r2SCAN meta-GGA run on Fe3Ni5Pt4 (space group P-4m2), neutral Pt vacancy (V_Pt) (next to 4 Fe and 8 Ni), 48 atoms per supercell finished: mean outward NN displacement Δr around the defect = -0.073 Å, largest atomic shift in the host crystal = 0.183 Å
r2SCAN meta-GGA run on OZn (space group R3m), neutral O vacancy (V_O) (site 1 of 3), 24 atoms per supercell finished: mean outward NN displacement Δr around the defect = -0.167 Å, largest atomic shift in the host crystal = 0.256 Å
DFT (PBEsol) run on CsCl2 (space group P-1), neutral Cl vacancy (1-fold site), 30-atom cell finished: mean outward NN displacement Δr around the defect = 0.323 Å, largest atomic shift in the host crystal = 0.324 Å
r²SCAN+D3(BJ) run on TaZrS4 (space group P2/m), neutral Zr vacancy, 24-atom cell finished: mean outward NN displacement Δr around the defect = -0.010 Å, largest atomic shift in the host crystal = 0.145 Å
r2SCAN meta-GGA run on Zr2Mo3Si4 (space group P21/c), neutral Mo vacancy (14-fold site), 36-atom cell finished: mean outward NN displacement Δr around the defect = -0.027 Å, largest atomic shift in the host crystal = 0.115 Å
r2SCAN meta-GGA run on AlCuZr (space group P-6m2), neutral Zr vacancy (V_Zr) (site 2 of 2), 36 atoms per supercell finished: mean outward NN displacement Δr around the defect = -0.041 Å, largest atomic shift in the host crystal = 0.168 Å
r2SCAN meta-GGA run on IMo3S3 (space group R-3), neutral I vacancy (V_I), 28 atoms per supercell finished: mean outward NN displacement Δr around the defect = 0.047 Å, largest atomic shift in the host crystal = 0.064 Å
r2SCAN meta-GGA run on Ag7Ca3Zn2 (space group C2/m), neutral Zn vacancy (V_Zn), 36 atoms per supercell finished: mean outward NN displacement Δr around the defect = -0.051 Å, largest atomic shift in the host crystal = 0.168 Å
DFT (PBEsol) run on HfTi3Zn8 (space group P3m1), neutral Zn-on-Ti antisite (next to 4 Ti and 12 Zn), 36-atom cell finished: mean outward NN displacement Δr around the defect = 0.016 Å, largest atomic shift in the host crystal = 0.041 Å
r2SCAN meta-GGA run on Sb5Ti10Zn (space group C2), neutral Ti antisite on the Sb site (Ti_Sb) (next to 10 Ti), 32 atoms per supercell finished: mean outward NN displacement Δr around the defect = -0.086 Å, largest atomic shift in the host crystal = 0.212 Å
r2SCAN meta-GGA run on CN2Ta2W (space group P3m1), neutral Ta antisite on the W site (Ta_W), 24 atoms per supercell finished: mean outward NN displacement Δr around the defect = 0.025 Å, largest atomic shift in the host crystal = 0.031 Å
r2SCAN meta-GGA run on GaIr2Zn (space group P4/mmm), neutral Ir antisite on the Zn site (Ir_Zn), 32 atoms per supercell finished: mean outward NN displacement Δr around the defect = 0.003 Å, largest atomic shift in the host crystal = 0.019 Å
DFT (PBEsol) run on KGdPdO3 (space group C2/m), neutral Gd vacancy, 36-atom cell finished: mean outward NN displacement Δr around the defect = 0.261 Å, largest atomic shift in the host crystal = 0.341 Å
r2SCAN meta-GGA run on CdF6Rh (space group R-3), neutral F vacancy (V_F), 32 atoms per supercell finished: mean outward NN displacement Δr around the defect = -0.081 Å, largest atomic shift in the host crystal = 0.300 Å
r2SCAN meta-GGA run on Al2As3Ga5Sb4 (space group Imm2), neutral As antisite on the Sb site (As_Sb) (next to 1 Al and 3 Ga), 28 atoms per supercell finished: mean outward NN displacement Δr around the defect = -0.140 Å, largest atomic shift in the host crystal = 0.167 Å
r2SCAN meta-GGA run on Mo3N6TiZr2 (space group P312), neutral Zr antisite on the Mo site (Zr_Mo) (site 3 of 3), 36 atoms per supercell finished: mean outward NN displacement Δr around the defect = 0.024 Å, largest atomic shift in the host crystal = 0.060 Å
r2SCAN meta-GGA run on Ba3MnO9Ti2 (space group P-3m1), neutral Mn antisite on the Ti site (Mn_Ti), 45 atoms per supercell finished: mean outward NN displacement Δr around the defect = -0.028 Å
rVV10 run on BiGeTe3 (space group P-1), neutral Te vacancy (V_Te) (3-fold site), 30 atoms per supercell finished: mean outward NN displacement Δr around the defect = 0.212 Å, largest atomic shift in the host crystal = 0.324 Å
r2SCAN meta-GGA run on GaLa3O (space group P4/mmm), neutral Ga vacancy (V_Ga), 25 atoms per supercell finished: mean outward NN displacement Δr around the defect = -0.079 Å, largest atomic shift in the host crystal = 0.099 Å
r²SCAN+rVV10 run on Mo2S8TaZr (space group P-6m2), neutral S vacancy (V_S) (site 3 of 4), 36 atoms per supercell finished: mean outward NN displacement Δr around the defect = 0.054 Å
r2SCAN meta-GGA run on Al3La2Zn5 (space group P-4m2), neutral Al vacancy (V_Al) (5-fold site), 30 atoms per supercell finished: mean outward NN displacement Δr around the defect = -0.193 Å, largest atomic shift in the host crystal = 0.416 Å
r2SCAN meta-GGA run on LuNOV (space group P4/mmm), neutral Lu vacancy (Vac_Lu), 32 atoms per supercell finished: mean outward NN displacement Δr around the defect = 0.042 Å, largest atomic shift in the host crystal = 0.503 Å
r2SCAN meta-GGA run on CaCu2Ga2Sc (space group P-3m1), neutral Ca vacancy (V_Ca), 36 atoms per supercell finished: mean outward NN displacement Δr around the defect = -0.009 Å, largest atomic shift in the host crystal = 0.038 Å
r2SCAN meta-GGA run on Fe3Ga (space group Pm-3n), neutral Ga vacancy (V_Ga), 32 atoms per supercell finished: mean outward NN displacement Δr around the defect = -0.070 Å, largest atomic shift in the host crystal = 0.076 Å
r2SCAN meta-GGA run on Ca2Pt3Si4Ta (space group P-4m2), neutral Ta vacancy (V_Ta), 40 atoms per supercell finished: mean outward NN displacement Δr around the defect = -0.074 Å, largest atomic shift in the host crystal = 0.127 Å
r2SCAN meta-GGA run on LaSi4Sr (space group I-4m2), neutral Sr vacancy (V_Sr), 30 atoms per supercell finished: mean outward NN displacement Δr around the defect = -0.048 Å, largest atomic shift in the host crystal = 0.119 Å
r2SCAN meta-GGA run on HfMoO4 (space group Cmmm), neutral Hf vacancy (V_Hf), 24 atoms per supercell finished: mean outward NN displacement Δr around the defect = 0.249 Å, largest atomic shift in the host crystal = 0.322 Å
r2SCAN meta-GGA run on Mo2Nb2W3 (space group R-3m), neutral W antisite on the Mo site (W_Mo), 28 atoms per supercell finished: mean outward NN displacement Δr around the defect = 0.004 Å, largest atomic shift in the host crystal = 0.009 Å
DFT (PBEsol) run on NiO2Te (space group P1), neutral O vacancy (V_O) (site 7 of 8), 32 atoms per supercell finished: mean outward NN displacement Δr around the defect = -0.232 Å, largest atomic shift in the host crystal = 0.431 Å
r2SCAN meta-GGA run on AuBa2Ge3Pd4 (space group P-4m2), neutral Ge vacancy (V_Ge) (4-fold site), 30 atoms per supercell finished: mean outward NN displacement Δr around the defect = 0.340 Å, largest atomic shift in the host crystal = 0.344 Å
r2SCAN meta-GGA run on Ga5Al3As6Sb2 (space group Pm), neutral Al-on-Sb antisite (next to 1 Al and 3 Ga), 32-atom cell finished: mean outward NN displacement Δr around the defect = -0.070 Å, largest atomic shift in the host crystal = 0.112 Å
r2SCAN meta-GGA run on Ge2Sc (space group C2/c), neutral Ge vacancy (V_Ge) (site 2 of 3), 48 atoms per supercell finished: mean outward NN displacement Δr around the defect = 0.013 Å, largest atomic shift in the host crystal = 0.053 Å